Simulation summary

r2SCAN+rVV10 predicts that a surface Si atom (bonded to 3 Si, and to N of the adsorbate; 0.4 Å below the adsorbate-free surface's top heavy atom) beside intact adsorbed pyridine on bare Si(100) slab with p(2×2) dimer buckling (θ = 0.85 nm⁻²) has a minimum bond distance r<sub>min</sub>(Si–Si) of 2.36 Å, a Si-Si bond length (max) of 2.42 Å and a surface–adsorbate Si–N bond length of 1.89 Å.